We ran r2SCAN+rVV10 on PtPdGe in I-4m2 (remark: doubtful: it includes the strain energy of another functional's geometry) and found that its formation energy is -0.5 eV/atom. When AlWCo6 in P4/mmm is calculated with PET-OMat-S (machine-learned potential), the shear modulus (Hill average) is 101.7 GPa, the Young's modulus (Hill average) is 259.5 GPa, the elastic constant C11 is 270.9 GPa, the elastic constant C12 is 150.8 GPa, the elastic constant C13 is 158.9 GPa and the elastic constant C33 is 257.6 GPa. We ran DFT-PBE on TaN (tantalum(III) nitride) in P63mc (remark: doubtful) and found that its mean Fermi velocity is 2.846 10⁵ m/s. When HfCo4Al8 in I4/mmm (+3% biaxial strain in the (110) plane) is calculated with MACE-MPA-0 (machine-learned potential), the volume is 14 Å³/atom. We ran SevenNet-l3i5 (machine-learned potential) on TaSiC2 in P3m1 (-2.4% uniaxial strain along [0001]) and found that its volume is 12 Å³/atom. When LuPtSn in P-62m (+3% biaxial strain in the (0001) plane) is calculated with DFT-PBE, the volume is 22 Å³/atom. When NiAs-type scandium monotelluride in P63/mmc (+1% biaxial strain in the (0001) plane) is calculated with PET-OMat-S (machine-learned potential) (remark: without LO-TO splitting), the highest zone-center phonon is 216 cm-1. When CuSbF2Br2 in P4mm is calculated with SevenNet-0 (machine-learned potential) (remark: doubtful: it includes the strain energy of another functional's geometry), the formation energy is -1.2 eV/atom.